r²SCAN+U predicts that β-BiFeO3 has a shear modulus μ of 76 GPa and an E-modulus of 200 GPa. HSE06, with r²SCAN's spin-orbit correction predicts that strontium bismuth selenide (SrBi2Se4) [R-3m, No. 166] has a calculated bandgap of the photodiode absorber of 0.58 eV. DFT (r2SCAN) predicts that the (10-17) surface of CaY4ReIr2AlH24 [R3m, No. 160] (remark: may be polar) has an E_surf of 0.77 J/m^2. hybrid DFT (HSE06) gives zinc tungsten oxide (Zn2W3O8) [P6_3mc, No. 186] a calculated E_g (direct) of 3.12 eV, a calculated electronic band gap E_g with SOC included of 2.97 eV, a density of 9.33 g/cm^3 and a decomposition energy ΔE_d (compound minus competing phases) of -23 meV atom⁻¹. DFT (r2SCAN) predicts that Li4C4Bi [P-3m1, No. 164] has a heat of formation of -0.23 eV per atom. DFT (r2SCAN) predicts that calcium vanadium oxide (CaV4O11) [C2/m, No. 12] has a bulk modulus of 29 GPa. DD-r²SCANH with spin-orbit coupling predicts that La2TaNbO8 [Cm] has a calculated VBM–CBM gap of 5.20 eV. hybrid DFT (HSE06) predicts that Sr4BiSbTe [I2_12_12_1, No. 24] has a calculated E_g (direct) of 1.83 eV. hybrid DFT (HSE06) gives Zr2RhPtCuSn2 [R3m] a calculated VBM–CBM gap of 0.40 eV. DFT (r2SCAN) gives the (10-17) surface of Ti2MoC2N [R-3m, No. 166] an E_surf of 2.39 J/m^2. DFT (r2SCAN) predicts that the Co-Pt compound Co16Pt13 [I-43m, No. 217] has a highest magnetic moment on any atom of 2.14 μ_B, a saturation magnetization of 1.14 T, an absolute DOS spin polarization at E_F of 72 % and a min(E_non-FM) − E_FM of 37 meV per magnetic atom. r²SCAN+U gives MnScAsO6 [P312, No. 149] a magnetic moment per atom of 0.00 Bohr magnetons per atom.